Simulation summary

formula, space group, experiment, functional, remark, result
CaMoO3, Pnma, -, r²SCAN+U+rVV10, -, maximum magnetic moment on an individual atom 1.01 μ_B; saturation magnetization 0.00 T; energy change from FM to the most stable non-FM ordering -65 meV per magnetic atom
Cu3SiO4, "Cccm, orthorhombic", -, r²SCAN+U, -, maximum magnetic moment on an individual atom 0.68 μ_B; saturation magnetization 0.00 T; energy change from FM to the most stable non-FM ordering -17 meV per magnetic atom
FeCo5Ga2, "P4/mmm, tetragonal", -, revTPSS, -, maximum magnetic moment on an individual atom 2.76 μ_B; saturation magnetization 1.21 T; modulus of the electron spin polarization P(EF) 39 %; energy change from FM to the most stable non-FM ordering 81 meV per magnetic atom
FeV(PO4)2F2, P-1, -, r²SCAN+U, -, maximum magnetic moment on an individual atom 4.06 μ_B; saturation magnetization 0.00 T; energy change from FM to the most stable non-FM ordering -8 meV per magnetic atom
MnRhGe, "Pnma, orthorhombic", -, r2SCAN, -, maximum magnetic moment on an individual atom 3.90 μ_B; saturation magnetization 1.02 T; modulus of the electron spin polarization P(EF) 3 %; energy change from FM to the most stable non-FM ordering 27 meV per magnetic atom
Zr3Ti2Ga3, "P63/mcm, hexagonal", -, r2SCAN, the magnetic order is undecided, maximum magnetic moment on an individual atom 0.59 μ_B; saturation magnetization 0.14 T; modulus of the electron spin polarization P(EF) 46 %; energy change from FM to the most stable non-FM ordering 1 meV per magnetic atom
ZnV2O4, "Fd-3m, cubic", ordered moment = 0.8 μB (for V), r2SCAN, the magnetic order is undecided, maximum magnetic moment on an individual atom 1.44 μ_B; saturation magnetization 0.00 T
Sc2NH, "P3m1, trigonal", -, r²SCAN+rVV10, the magnetic order is undecided, maximum magnetic moment on an individual atom 0.13 μ_B; saturation magnetization 0.16 T; modulus of the electron spin polarization P(EF) 12 %